Simulation summary

BaSm2O4 in Pnma; r2SCANh; ΔE_f: -3.50 eV atom⁻¹